Simulation summary

Rb2TcI2Cl4 (I4/mmm) by r2SCAN+rVV10 → magnitude of the Tc quadrupole coupling constant 12.8 MHz, maximum technetium nuclear quadrupole resonance (NQR) frequency 2.13 MHz, principal component of the electric field gradient at the iodine site 48.4 ×10²¹ V/m², EFG asymmetry parameter η at the I site 0.00, magnitude of the I quadrupole coupling constant 805 MHz, maximum iodine nuclear quadrupole resonance (NQR) frequency 242 MHz
Ca2Pd2Ag (C2/c) by DFT-r2SCAN → magnitude of the Pd quadrupole coupling constant 186 MHz, maximum palladium nuclear quadrupole resonance (NQR) frequency 50.8 MHz, principal component of the electric field gradient at the silver site -8.57 ×10²¹ V/m², EFG asymmetry parameter η at the Ag site 0.18
BaPdH2Cl8 (P-1) by r2SCAN+rVV10 → magnitude of the H quadrupole coupling constant 0.119 MHz, maximum hydrogen nuclear quadrupole resonance (NQR) frequency 0.090 MHz
Hf2Zn2Al (Cmmm) by DFT-r2SCAN → magnitude of the Zn quadrupole coupling constant 11.4 MHz, maximum zinc nuclear quadrupole resonance (NQR) frequency 3.26 MHz, principal component of the electric field gradient at the aluminum site -1.88 ×10²¹ V/m², EFG asymmetry parameter η at the Al site 0.80, magnitude of the Al quadrupole coupling constant 6.67 MHz, maximum aluminum nuclear quadrupole resonance (NQR) frequency 1.82 MHz